| formula | symmetry | system | functional | remark | result |
|---|---|---|---|---|---|
| Ni | Fm3̄m | bound vacancy–carbon pair, FM state, C 6-fold coordinated to Ni | RPBE | - | shortest C-Ni distance 1.85 Å; distance of C from the nearest ideal Ni site (an occupied one) 1.75 Å; distance of C from the nearest vacated Ni site 3.0 Å |
| monoclinic Ga₂O₃ | - | Rh dopant on a Ga site (RhGa), 4i site, CN = 6 (O), d_avg = 2.00 Å, each μ equal to that of the pure element | rev-vdW-DF2 with HSE06 band edges | not checked against measurements | formation energy with Fermi level in mid gap 3.10 eV; most stable charge with Fermi level in mid gap 0.00 e |
| fluorinated anatase TiO2(001), with 4.7 terminal F per nm² | - | etch step HCl(g) → Cl (on 1 Ti) + H (on 1 O) (HCl splitting its H-Cl bond, starting over Ti and O), 1.28 nm² cell | ωB97M-V//r2SCAN+rVV10 | not checked against measurements | adsorption energy before reaction (negative if bound) -0.22 eV; reaction energy (from the separated reactants to the product) -0.62 eV |
| H-terminated Si(111) with one H per top-layer Si atom | - | etch step (*Si)GeI3 + HCl(g) → *SiH + GeI3Cl(g) (HCl breaking the last Ge-Si back bond), surface area of 1.15 nm² per cell | r2SCAN+rVV10 | - | length of the new Si-H bond in the product 1.50 Å |
| pristine Rh(111) | - | F atom (bonded to C; one of 3 alike) of intact adsorbed CF3COOH, adsorbed at a surface density of 1.01 × 10¹⁴ per cm² | RPBE ΔSCF on r2SCAN+rVV10 geometries | not checked against measurements | core-level F 1s binding-energy shift (relative to F bonded to C in gaseous CF3COOH, after adding the adsorbate-free surface's work function) -2.42 eV |
| HfO₂ (amorphous) | - | one He atom, at the transition state in the bottleneck of one simulation cell, within a ring of 3 Hf and 3 O, centered 1.62 Å from the nearest atom of the unperturbed glass, shortest contact He···O 1.94 Å | r2SCAN+rVV10 | a learned potential made the glass | harmonic wavenumber of the guest with the glass held still (highest mode) 870 cm-1; harmonic wavenumber of the guest with the glass held still (2nd highest mode) 740 cm-1 |
| O-site Cl dopant in amorphous InGaZnO (In/Ga/Zn = 1/4/1) | - | at an O site with original Ga–O bond lengths of 1.83, 1.92 and 2.15 Å, EF at the CBM, referenced to ½Cl₂ and ½O₂ | HSE06 | a learned potential made the glass; not checked against measurements; one site in one model | formation energy (charge +1) 2.30 eV |
| gaseous ZnH(vinyl)⁺ | - | doublet, cation of: hydrido(vinyl)zinc | ωB97X-D3(BJ) | - | zero-point energy 1.228 eV; lowest harmonic wavenumber 140 cm-1; highest harmonic wavenumber 3184 cm-1 |
| gaseous HfCl2(NMe2) | - | name: dichloro(dimethylamido)hafnium | ωB97M-V//ωB97X-D3(BJ) | - | Hf 5d share of the orbital emptied by vertical ionization 61 %; Hf 6s share of the orbital emptied by vertical ionization 32 %; share of the orbital emptied by vertical ionization that lies outside the free atoms' occupied shells 6 %; root-mean-square radius of the orbital emptied by vertical ionization 1.6 Å |
| low-density a-InGaZnO₄ (ρ = 5.24 g/cm³) | - | O vacancy (charge +1; the missing O was bonded to 2 In, 1 Ga and 1 Zn; nearest metals Ga at 1.8 Å, Zn at 2.3 Å, In at 2.4 Å, In at 3.1 Å and Ga at 3.7 Å) | r2SCAN | not checked against measurements; a learned potential made the glass; this form is never the stable one in HSE06 | standard deviation of the whole ESR pattern from In, Ga and H hyperfine splittings 84.4 mT; standard deviation of the whole ESR pattern from In, Ga and H hyperfine splittings (without the nucleus that adds most) 30.1 mT; participation ratio of the spin (as a share of a cell of about 170 atoms) 0.036 |
| antipolar orthorhombic (Pbca) HfO2 with Lu on 3.12% of the cation sites and Ta on 3.12% of the cation sites | - | stress-free, one quasi-random Hf30LuTaO64 cell | r2SCAN | not checked against measurements | shortest edge of the pseudocubic cell 5.008 Å; middle edge of the pseudocubic cell 5.065 Å; longest edge of the pseudocubic cell 5.230 Å |
| α-Al₂O₃ | - | Ir at an interstitial site (Irᵢ), total magnetization (μB): 0 for q = +3, 1 for q = +2, metastable minimum for q = +3 | HISS | the same atoms are lower as another defect | mass-weighted displacement ΔQ between the charge states (+3/+2) 1.83 amu^½ Å; largest displacement of an atom between the charge states (+3/+2) 0.22 Å |
| the reaction Ir(C2H4)2(Cp)* + H* → Ir(C2H4)2* + CpH* on Si-terminated IrSi(011) (axes b < a < c) | - | - | harmonic transition-state theory on r2SCAN+rVV10//rev-vdW-DF2 | the same calculation in rev-vdW-DF2 missed its lab check on barriers; an adsorbed state has a lower form, perhaps behind a barrier; the path may rise further; only an estimate, as no saddle converged | log10 of the forward rate constant in s⁻¹ (200 °C, per site at unit coverages) 0.5; log10 of the forward rate constant in s⁻¹ (300 °C, per site at unit coverages) 2.8; log10 of the forward rate constant in s⁻¹ (400 °C, per site at unit coverages) 4.4 |
| the reaction HI* → H* + I* on Si-terminated TaSi2(10-12) | - | - | optB88-vdW//rev-vdW-DF2 | the same calculation in rev-vdW-DF2 missed its lab check | activation barrier from the adsorbed reactant 0.05 eV; energy of the transition state relative to the gas-phase reactant -0.33 eV |
| pristine Mo(110) | - | C atom (bonded to O and 2 C, and to Mo of the surface) of intact adsorbed acetylacetone (enol), adsorbed at a surface density of 0.89 × 10¹⁴ per cm² | r2SCAN on r2SCAN+rVV10 geometries | - | Bader charge of C (ground state) 0.38 e; Bader charge of C (with the core hole, counting its charge) -0.65 e; adsorbate's gain of Bader electrons with the core hole (which overstates the charge transfer) 0.84 |
| Al7 Ga1 N8 | Cm | W at an interstitial site (Wᵢ), chemically ordered alloy | DD-RSH-CAM | a lower state may be missing; spin-orbit coupling matters here, and is left out; less sure for a partly filled d or f shell; a charge may not be stable; this method missed its lab check | transition level above valence band (0/-2) 5.75 eV; transition level below conduction band (0/-2) 0.24 eV |